Simulation summary

1. rutile hafnia in P4$_2$/mnm: PBE ε(0) 28.3; vs expt.: HfO2 (phase not stated): static permittivity 25 (bulk value)
2. perite PbBiO$_2$Cl, -3% biaxial strain in (100), no Poisson relaxation: PBEsol ε(0) 21.9
3. Na3Cl2Br in P-6m2, +1.5% biaxial strain in the (0001) plane: PBEsol ε(0) 7.0
4. layered α-lithium aluminum oxide, ε$_{biax}$ = +1.2% in the (0001) plane: PBEsol ε(0) 12.1
5. Al2PAs in R3m, +3% uniaxial strain along [0001], other dimensions held: PBEsol ε(0) 11.3
6. tetragonal ordered ZnS$_{0.5}$Se$_{0.5}$ in P$\bar{4}$m2, ε$_{biax}$ = +3% in the (001) plane: PBE ε(0) 10.6
7. rock-salt barium selenide: PBEsol ε(0) 13.6; vs expt.: static permittivity 10.7
8. trigonal ScInAlN$_3$ in P3m1: PBEsol ε(0) 33.8
9. low cristobalite (silicon dioxide), ε$_{biax}$ = -1.5% in the (001) plane: PBEsol ε(0) 4.1; vs expt.: unstrained SiO2 (cristobalite, P41212): static permittivity 3.81 (ceramic, microwave frequency)
10. scheelite strontium tungstate in I4$_1$/a, +3.6% strain along the [001] axis, no transverse cell relaxation: PBEsol ε(0) 9.6; vs expt.: unstrained SrWO4 (I41/a): static permittivity 7.9 (ceramic, microwave frequency)
11. trigonal lanthanum lutetium oxide (LaLuO$_3$) in P$\bar{3}$m1: PBEsol ε(0) 22.2; vs expt.: LaLuO3 (perovskite, Pnma): static permittivity 22 (single crystal)
12. zinc-blende aluminium phosphide, at the lattice parameters of GaP: LDA ε(0) 10.3; vs expt.: unstrained AlP (zincblende, F-43m): static permittivity 9.8
13. KSrCO3F in P-6m2, +2% biaxial strain in the (11-20) plane: PBE ε(0) 11.8
14. tetragonal BaTiO3 in P4mm, -0.75% biaxial strain in the (001) plane: PBEsol (remark: doubtful) ε(0) 367.0; vs expt.: unstrained BaTiO3 (P4mm): static permittivity 1700 (ceramic, 298 K)
15. tetragonal zirconium dioxide, +2% [110] uniaxial strain: PBEsol ε(0) 65.4; vs expt.: unstrained ZrO2 (tetragonal, P42/nmc): static permittivity 26 (ceramic, 298 K, at 100 kHz)
16. hexagonal gallium(III) nitride (GaN) in P6$_3$/mmc: PBE ε(0) 69.7; vs expt.: GaN (P63mc): static permittivity 9 (300 K)